Computed values

According to r2SCAN+rVV10, tetragonal P42/nmc HfO<sub>2</sub> with Ti substituting 12.5% of the cations (ε<sub>xx</sub> = ε<sub>yy</sub> = 0% referred to the polar phase's (001) plane, this phase's own lowest-energy orientation, one SQS realization, Hf<sub>28</sub>Ti<sub>4</sub>O<sub>64</sub>) (remark: this method missed its lab check; the tetragonal cell is distorted, and is tetragonal only on average) has a mean static permittivity (at fixed strain) of 39.9, a static permittivity normal to the film (at fixed strain, with its fourfold axis in the film's plane) of 51.8, a lowest principal static permittivity (at fixed strain) of 18.6, a middle principal static permittivity (at fixed strain) of 46.1 and a highest principal static permittivity (at fixed strain) of 54.8.

At the r2SCAN+rVV10 level, the band of the rock of SiH3 bonded to O (2 modes per cell) at the reacting site before the step O-H* + O-SiH3* → (O)2SiH2* + H2 (earlier: SiH3(NiPr2) binds at O-H and loses NiPr2 as HNiPr2) on amorphous SiO2 with 4.1 OH per nm² (1.5 nm² cell) (remark: such values missed their lab check in r2SCAN+rVV10; one small patch, and a learned potential made the glass; less sure, as it couples to atoms that were held) shows a harmonic wavenumber (intensity-weighted mean) of 741 cm-1 and a harmonic wavenumber with D in place of H of 557 cm-1.

At the r2SCAN+rVV10 level, HI on clean W(110) (coverage 0.88 per nm², reacted: split into I (on W) and H (on W), 1 I-H bond opened) (remark: this method missed its lab check; other products may be lower) shows a reactive adsorption energy from the gas (negative if exothermic) of -3.63 eV.

At the r²SCAN level, Ge-site-doped SiGe (F-43m) with 7.3×10²⁰ Tl atoms per cm³ (3.12% of that sublattice) (ordered alloy, periodic dopants in charge state q = 0, undoped lattice parameters from r2SCAN) (remark: not checked against measurements) shows a change from spin-orbit coupling in the Fermi level's depth in the band (undoped host with as many holes in rigid bands) of 0.055 eV.

According to r2SCAN ΔSCF on r2SCAN+rVV10 geometries, a surface Hf atom (bonded to 6 O, and to N of the adsorbate; 1.8 Å below the adsorbate-free surface's top heavy atom) beside intact adsorbed HNMe2 on OH-terminated m-HfO<sub>2</sub>(-111) (terminal OH: 2.3 nm⁻², bridging OH: 2.3 nm⁻²) (areal coverage of 0.76 per square nanometer) (remark: its lab check passed, but had no case like this; less sure for a transition metal in a compound) has a core-level Hf 4f7/2 binding-energy shift (relative to the substrate's own line) of 0.13 eV, an initial-state part of the Hf 4f7/2 shift (relative to the substrate's own line) of 0.10 eV and a final-state (screening) part of the Hf 4f7/2 shift (relative to the substrate's own line) of 0.03 eV.

At the PBEsol level, wz-AlN:Li,Hf with 8.33% Li and 16.7% Hf as percentages of all cation sites (zero stress, one Al<sub>36</sub>Hf<sub>8</sub>Li<sub>4</sub>N<sub>48</sub> special quasirandom structure (SQS)) (remark: the same calculation in HSE06 missed its lab check) shows a calculated band gap (counting any defect levels) of 1.65 eV.

According to HSE06 ΔSCF on r2SCAN geometries, interstitial nitrogen (N<sub>i</sub>) in Si (charge -1, atom: N with 2 Si at 1.64 Å, part of the defect) (remark: such values missed their lab check; one k-point can split like atoms by about 0.3 eV) has a core-level N 1s binding-energy shift (relative to N on Si's site at charge -1) of -2.54 eV.

According to B2GP-PLYP-D3(BJ)//ωB97X-D3(BJ), gaseous ZrBr2 (name: zirconium dibromide) (remark: the singlet is spin-contaminated, so the true gap is probably about twice this) has an electronic energy of the singlet relative to the triplet of 0.15 eV.

At the r²SCAN level, the Si adatom on the CuAl<sub>2</sub>-type Ta<sub>2</sub>Si(211) surface with Si termination (outermost atoms shifted to the lowest-energy configuration found without enlarging the as-cut cell) (remark: this method missed its lab check on pure metals' adatoms; a lower path may exist; this form of the face wouldn't be stable in equilibrium) shows a migration barrier (across [-111]) of 1.80 eV.

According to r2SCAN-D4//rev-vdW-DF2, gaseous Al2(NEt2)2(tBu)2Cl2 in the saturated vapor over solid Al2(NEt2)2(tBu)2Cl2 (molecular crystal (hypothetical), prototype: Ga analogue, space group: P-1, f.u. per primitive cell: 1) (remark: the same calculation in rev-vdW-DF2 missed its lab check on differences between like compounds; melting and decomposition are ignored; this method overstates metal-organics' vapor pressures, on average over tenfold) has a mole fraction (at the temperature where the vapor pressure is 1 Torr) of 1.

According to r2SCAN+rVV10, the reaction [C8H17S]* + Mo(CO)6 → [C8H17S]Mo(CO)5* + CO at a full inhibitor layer of 1-octanethiol (bound by OctSH + OH* → C8H17S* + H2O; 4.5 per nm²), less one molecule per cell, on amorphous Al2O3 with 7.2 OH per nm² (1.11 nm² cell) (remark: not checked against measurements; one patch of a glass that a learned potential made; the slab has a lower form) has a reaction energy (from the separated reactants to the adsorbed products) of 0.70 eV and a reaction energy (from the separated reactants to the separated products) of 0.84 eV.

According to r2SCAN+rVV10, the band of the rock of NH2 bonded to Si (one mode per cell) at the reacting site after the step N-MoCl4* + NH3 → N-MoCl3(NH2)* + HCl (earlier: MoCl5 binds at N-H and loses Cl as HCl; one surface proton had also moved) on (0001)-oriented β-Si<sub>3</sub>N<sub>4</sub> with 6.0 NH<sub>2</sub> and 6.0 NH surface species per nm² (cell area 1.5 nm²) (remark: such values missed their lab check in r2SCAN+rVV10; the product may have lower forms; less sure, as it couples to atoms that were held) has a harmonic wavenumber of 863 cm-1 and a harmonic wavenumber with D in place of H of 652 cm-1.

According to HSE06 on r2SCAN geometries, a Zn atom (neighbours O at 1.89, 1.94 and 2.16 Å; H at 1.82 Å; nearest metal Zn at 2.83 Å; 1.82 Å from the defect) at an O vacancy holding two H (charge 0; as two H on metals; the missing O was bonded to 1 In and 3 Zn; nearest metals Zn at 1.9 Å, In at 2.0 Å, Zn at 2.1 Å, Zn at 2.9 Å and Zn at 3.1 Å) in low-density a-InGaZnO<sub>4</sub> model with ρ = 4.75 g·cm⁻³ (remark: such values missed their lab check; a learned potential made the glass) has a quadrupole coupling C_Q of ⁶⁷Zn of -31.3 MHz and a field-gradient asymmetry η of 0.48.

At the r2SCAN+rVV10 level, a short-circuited Ti(0001)/wurtzite AlN(0001)/Ti(0001) capacitor (8 cation planes thick, hcp Ti strained to fit the film, single domain) (remark: not checked against measurements; the electrode is strained by up to 5.9%; an interface reacted) shows an out-of-plane electric field in the film (negative if it opposes the polarization) of 6.3 MV/cm.

According to LAK on r2SCAN geometries, a Zn atom (bonded to 4 O; 3.19 Å from the defect) at an O vacancy holding two H (charge +2; as one H on metal and a hydroxyl; the missing O was bonded to 4 In and 1 Zn; nearest metals Zn at 2.0 Å, In at 2.3 Å, In at 2.6 Å, In at 2.7 Å and In at 2.8 Å) in a-In-Zn-O (cation ratio In:Zn = 5:1) (remark: such values missed their lab check; a learned potential made the glass) has a quadrupole coupling C_Q of ⁶⁷Zn of -22.8 MHz.

According to RPBE on rescaled rev-vdW-DF2 geometries, one titanium atom incorporated on the aluminum sublattice of RhAl at 2.2 Å below the Al/Rh-terminated (110) face (remark: the same calculation in rev-vdW-DF2 missed its lab check on pure metals) has a substitution energy (Ti taken from solid Ti, Al returned to solid Al) of 0.16 eV and a segregation energy (from the like site 4.3 Å deep, negative if this site is favored) of -0.21 eV.

According to LDA on r2SCAN+rVV10 geometries, a shorted LaNiO<sub>3</sub>(001)/BaTiO<sub>3</sub>(001)/LaNiO<sub>3</sub>(001) MFM stack (tetragonal P4mm ferroelectric, LaO electrode termination) (17-cation-layer film, TiO<sub>2</sub> termination, LaNiO<sub>3</sub> (cubic perovskite) strained to the film lattice, abrupt monodomain model) (remark: not checked against measurements; carriers spilled into the film in r2SCAN+rVV10, so barriers and fields reflect a pinned band edge, not the interface) has an out-of-plane electric field in the film (negative if it opposes the polarization) of -2.7 MV/cm.

At the r2SCAN+rVV10//rev-vdW-DF2 level, CHC(a) → C2(a) + H(a) on CoAl(110)-Al/Co (remark: not checked against measurements; the program warned about an electronic state; the slab's lower magnetic state isn't used) shows a reaction energy (each species adsorbed separately) of 0.32 eV.

At the ωB97M-V//ωB97X-D3(BJ) level, the gas-phase dissociation InCl2(NMe2)⁻ → InCl(NMe2) + Cl⁻ (remark: not checked against measurements) shows a dissociation energy at 0 K of 1.97 eV.

At the HSE06 level, self-localized holes in the peroxide configuration (q = +2) in an amorphous In-Zn-O network with 2 In to every 1 Zn (remark: a learned potential made the glass; not checked against measurements, and a related check on crystals missed) shows a standard deviation over sites at the top of the valence band of the transition level (+2/0) of 0.11 eV and a standard deviation over sites at the top of the valence band of the transition level above valence band (+2/0) of 0.09 eV.

At the ωB97M-V//r2SCAN+rVV10 with a CCSD(T) cluster correction level, the reaction Si3H8(g) + H* → SiH3* + Si2H6(g) (exchange with a surface group; the molecule's Si atom gives one of its own H atoms to the leaving group, and takes the surface's) at a surface Si atom on H-covered Si<sub>0.5</sub>Ge<sub>0.5</sub>(001)-(2×1) under −2.0% epitaxial strain, commensurate with Si (2.36 nm² surface cell) (remark: not checked against measurements; one random arrangement of the alloy) shows an adsorption energy before reaction (negative if bound) of -0.59 eV, a reaction energy (from the separated reactants to the separated products) of -0.28 eV, a reaction energy (from the separated reactants to the adsorbed products, before desorption) of -0.55 eV and a desorption energy of the gaseous product of 0.27 eV.

According to r2SCAN+rVV10, perovskite BaSnO3 (stress-free, space group Pm-3m, pseudocubic axes a ≤ b ≤ c) has a lattice constant a of 4.121 Å, a lattice constant b of 4.121 Å, a lattice constant c of 4.121 Å and a volume per formula unit of 69.98 Å³.

According to ωB97M(2)//PBE0-D3(BJ), the gas-phase reaction IrH(PF3)4 → IrH(PF3)3 + PF3 (remark: not checked against measurements) has a bond dissociation enthalpy at 298 K of 174.9 kJ/mol.

At the LAK on r2SCAN geometries level, In2O3 (Ia-3) with Nb on 3.12% of the In sites (9.5×10²⁰ cm⁻³) (periodic array of neutral dopants, site beside 6 O, at the undoped r2SCAN lattice, site symmetry 2, no spin-orbit coupling) (remark: not checked against measurements; another form is close in energy, and other methods may prefer it) shows a Fermi level above the conduction band edge (undoped host with as many electrons in rigid bands) of 1.654 eV and a density of states at the Fermi level (undoped host with as many electrons in rigid bands) of 2.4e+21 per eV per cm³.